Crystal, Case, Theory, Remark, Isotropic component of the germanium-73 hyperfine tensor [MHz], Anisotropic ⁷³Ge hyperfine coupling constant b (A∥ = a + 2b) [MHz]
α-germanium, "(S_{Ge}–Al_{Ge}) defect complex, at the measured lattice, charge 0, spin 1/2, about C3v symmetry, nucleus: Ge with 4 Ge at 2.45 Å, 7.92 Å from the atom with the most spin, mean of 6 alike", HSE06, the cell is far too small for this state; sensitive to the k-mesh; the isotropic part lacks core polarization, -11.2, -0.23